Crystal  Case  Theory  Remark  Result
clean wz-ZnO(10-10) surface  ordered monolayer of the alcohol C8H18O (R-OH → RO* + H*, R = octyl, H* on a surface anion), coverage 2.98 molecules nm⁻², 1 per surface cell  rev-vdW-DF2  not checked against measurements  reaction energy per molecule relative to the uncoated surface and gas-phase molecules (negative = favorable) -1.96 eV; reaction energy per unit area relative to the uncoated surface and gas-phase molecules (negative = favorable) -5.8 eV/nm²
bare Au(111) surface  ordered monolayer of the carboxylic acid C12H22O2 (R-COOH → RCOO* + ½ H2, R = undec-10-enyl), coverage 5.49 molecules nm⁻², 2 per surface cell  rev-vdW-DF2  not checked against measurements; without the herringbone reconstruction  reaction energy per molecule relative to the uncoated surface and gas-phase molecules (negative = favorable) -0.62 eV; reaction energy per unit area relative to the uncoated surface and gas-phase molecules (negative = favorable) -3.4 eV/nm²; φ (uncoated substrate) 5.47 eV
bare Ir(111) surface  ordered monolayer of the alcohol C8H18O (R-OH → RO* + ½ H2, R = octyl), coverage 4.49 molecules nm⁻², 2 per surface cell  r2SCAN+rVV10 on rev-vdW-DF2 geometries  not checked against measurements; a thicker slab probably binds a little more strongly  reaction energy per molecule relative to the uncoated surface and gas-phase molecules (negative = favorable) -0.63 eV
bare Rh(111) surface  ordered monolayer of the alcohol C18H38O (R-OH → RO* + ½ H2, R = octadecyl), coverage 4.02 molecules nm⁻², 1 per surface cell  optB88-vdW on rev-vdW-DF2 geometries  not checked against measurements  reaction energy per molecule relative to the uncoated surface and gas-phase molecules (negative = favorable) -2.50 eV
bare anatase TiO2(101)  ordered monolayer of the carboxylic acid C13H23F3O2 (R-COOH → RCOO* + H*, R = 12,12,12-trifluorododecyl, H* on a surface anion), 3.88 molecules per nm², 3 per cell  rev-vdW-DF2  not checked against measurements; protons moved, so the layer isn't quite the equation's product  reaction energy per molecule relative to the uncoated surface and gas-phase molecules (negative = favorable) -2.21 eV; reaction energy per unit area relative to the uncoated surface and gas-phase molecules (negative = favorable) -8.6 eV/nm²
bare Cu(110) surface  ordered monolayer of the thiol C4H10S (R-SH → RS* + ½ H2, R = butyl), coverage 5.58 molecules nm⁻², 1 per surface cell  rev-vdW-DF2  not checked against measurements; without the metal adatoms that real thiolates bind; a thicker slab binds a little more weakly  reaction energy per molecule relative to the uncoated surface and gas-phase molecules (negative = favorable) -1.75 eV; reaction energy per unit area relative to the uncoated surface and gas-phase molecules (negative = favorable) -9.8 eV/nm²
bare m-ZrO2(001) surface  ordered monolayer of the phosphonic acid C10H6F17O3P (R-PO(OH)2 → RPO3H* + H*, R = 1H,1H,2H,2H-perfluorodecyl, H* on a surface anion), coverage 2.48 molecules nm⁻², 2 per surface cell  rev-vdW-DF2  not checked against measurements; the surface may rebuild to a lower form; protons moved, so the layer isn't quite the equation's product; includes a rearrangement of the surface  reaction energy per molecule relative to the uncoated surface and gas-phase molecules (negative = favorable) -4.27 eV; reaction energy per unit area relative to the uncoated surface and gas-phase molecules (negative = favorable) -10.6 eV/nm²
bare Ta(110) surface  ordered monolayer of the alkyne C10H18 (R-C≡CH → RCC* + ½ H2, R = octyl), coverage 3.72 molecules nm⁻², 2 per surface cell  r2SCAN+rVV10 on rev-vdW-DF2 geometries  not checked against measurements  reaction energy per molecule relative to the uncoated surface and gas-phase molecules (negative = favorable) -5.03 eV; φ (uncoated substrate) 5.01 eV
bare Pt(111) surface  ordered monolayer of the sulfonic acid C12H26O3S (R-SO3H → RSO3* + ½ H2, R = dodecyl), coverage 5 molecules nm⁻², 1 per surface cell  r2SCAN+rVV10 on rev-vdW-DF2 geometries  not checked against measurements; includes a rearrangement of the surface  reaction energy per molecule relative to the uncoated surface and gas-phase molecules (negative = favorable) -1.60 eV
bare NiAl(110)  ordered monolayer of the alcohol C8H18O (R-OH → RO* + ½ H2, R = octyl), 3.46 molecules per nm², 2 per cell  rev-vdW-DF2  not checked against measurements  reaction energy per molecule relative to the uncoated surface and gas-phase molecules (negative = favorable) -1.49 eV; reaction energy per unit area relative to the uncoated surface and gas-phase molecules (negative = favorable) -5.2 eV/nm²; φ (uncoated substrate) 4.89 eV
bare m-HfO2(001) surface  ordered monolayer of the carboxylic acid C12H22O2 (R-COOH → RCOO* + H*, R = undec-10-enyl, H* on a surface anion), coverage 3.79 molecules nm⁻², 1 per surface cell  r2SCAN+rVV10 on rev-vdW-DF2 geometries  not checked against measurements; the surface may rebuild to a lower form; includes a rearrangement of the surface  reaction energy per molecule relative to the uncoated surface and gas-phase molecules (negative = favorable) -3.49 eV
rutile SnO2, clean (110) surface  ordered monolayer of the thiol C6H6S (R-SH → RS* + H*, R = phenyl, H* on a surface anion), coverage 2.33 molecules nm⁻², 1 per surface cell  BEEF-vdW on rev-vdW-DF2 geometries  not checked against measurements; sensitive to the slab's thickness  reaction energy per molecule relative to the uncoated surface and gas-phase molecules (negative = favorable) -1.88 eV
bare tetragonal SrTiO3(001), TiO2-ended  ordered monolayer of the alcohol C10H5F17O (R-OH → RO* + H*, R = 1H,1H,2H,2H-perfluorodecyl, H* on a surface anion), coverage 2.2 molecules nm⁻², 2 per surface cell  rev-vdW-DF2  not checked against measurements  reaction energy per molecule relative to the uncoated surface and gas-phase molecules (negative = favorable) -2.10 eV; reaction energy per unit area relative to the uncoated surface and gas-phase molecules (negative = favorable) -4.6 eV/nm²
bare Al(111) surface  ordered monolayer of the phosphonic acid C4H11O3P (R-PO(OH)2 → RPO3* + H2, R = butyl), coverage 3.63 molecules nm⁻², 1 per surface cell  optB88-vdW on rev-vdW-DF2 geometries  not checked against measurements; a thicker slab binds a little more weakly  reaction energy per molecule relative to the uncoated surface and gas-phase molecules (negative = favorable) -3.79 eV
bare β-Ga2O3(010)  ordered monolayer of the amine C8H19N (R-NH2 → RNH2*, R = octyl), 2.91 molecules per nm², 2 per cell  rev-vdW-DF2  not checked against measurements; the uncoated surface has a lower, rebuilt form; includes a rearrangement of the surface  reaction energy per molecule relative to the uncoated surface and gas-phase molecules (negative = favorable) -2.30 eV; reaction energy per unit area relative to the uncoated surface and gas-phase molecules (negative = favorable) -6.7 eV/nm²
bare AlN(10-10)  ordered monolayer of the carboxylic acid C7H5F9O2 (R-COOH → RCOO* + H*, R = 1H,1H,2H,2H-perfluorohexyl, H* on a surface anion), 3.24 molecules per nm², 1 per cell  rev-vdW-DF2  not checked against measurements  reaction energy per molecule relative to the uncoated surface and gas-phase molecules (negative = favorable) -5.04 eV; reaction energy per unit area relative to the uncoated surface and gas-phase molecules (negative = favorable) -16.3 eV/nm²
bare Pd(111) surface  ordered monolayer of the phosphonic acid C6H7O3P (R-PO(OH)2 → RPO3H* + ½ H2, R = phenyl), coverage 3.81 molecules nm⁻², 2 per surface cell  r2SCAN+rVV10 on rev-vdW-DF2 geometries  not checked against measurements; r2SCAN+rVV10's magnetism here may be an artefact  reaction energy per molecule relative to the uncoated surface and gas-phase molecules (negative = favorable) -1.59 eV; φ (uncoated substrate) 5.35 eV
bare m-WO3(001) surface  ordered monolayer of the carboxylic acid C8H8O2 (R-COOH → RCOO* + H*, R = benzyl, H* on a surface anion), coverage 1.84 molecules nm⁻², 1 per surface cell  rev-vdW-DF2  not checked against measurements; protons moved, so the layer isn't quite the equation's product  reaction energy per molecule relative to the uncoated surface and gas-phase molecules (negative = favorable) -1.57 eV; reaction energy per unit area relative to the uncoated surface and gas-phase molecules (negative = favorable) -2.9 eV/nm²
bare Ni(111)  ordered monolayer of the carboxylic acid C12H24O3 (R-COOH → RCOO* + ½ H2, R = 11-hydroxyundecyl), 3.85 molecules per nm², 1 per cell  optB88-vdW on rev-vdW-DF2 geometries  not checked against measurements  reaction energy per molecule relative to the uncoated surface and gas-phase molecules (negative = favorable) -2.31 eV
bare CoSi2(111), ending in a Si-Co-Si trilayer  ordered monolayer of the thiol C10H5F17S (R-SH → RS* + ½ H2, R = 1H,1H,2H,2H-perfluorodecyl), 2.73 molecules per nm², 1 per cell  optB88-vdW on rev-vdW-DF2 geometries  not checked against measurements  reaction energy per molecule relative to the uncoated surface and gas-phase molecules (negative = favorable) -2.42 eV
pristine GaN(10-10)  ordered monolayer of the sulfonic acid C10H5F17O3S (R-SO3H → RSO3* + H*, R = 1H,1H,2H,2H-perfluorodecyl, H* on a surface anion), coverage 2.43 molecules nm⁻², 2 per surface cell  r2SCAN+rVV10 on rev-vdW-DF2 geometries  not checked against measurements  reaction energy per molecule relative to the uncoated surface and gas-phase molecules (negative = favorable) -4.92 eV
bare ZrN(100)  ordered monolayer of the thiol C12H26S (R-SH → RS* + ½ H2, R = dodecyl), 4.77 molecules per nm², 1 per cell  optB88-vdW on rev-vdW-DF2 geometries  not checked against measurements  reaction energy per molecule relative to the uncoated surface and gas-phase molecules (negative = favorable) -3.28 eV
bare Nb(110) surface  ordered monolayer of the phosphonic acid C8H19O3P (R-PO(OH)2 → RPO3H* + ½ H2, R = octyl), coverage 3.72 molecules nm⁻², 2 per surface cell  optB88-vdW on rev-vdW-DF2 geometries  not checked against measurements  reaction energy per molecule relative to the uncoated surface and gas-phase molecules (negative = favorable) -4.09 eV
fully OH-capped 4H-SiC(0001) surface, one OH per topmost Si  ordered monolayer of the aminosilane C15H35NOSi (O-H* + R-SiMe2(NMe2) → O-SiMe2R* + HNMe2, R = 11-hydroxyundecyl), coverage 2.44 molecules nm⁻², 1 per surface cell  BEEF-vdW on rev-vdW-DF2 geometries  not checked against measurements; on the hexagonally stacked one of this polytype's two terraces  reaction energy per molecule relative to the uncoated surface and gas-phase molecules (negative = favorable) -0.51 eV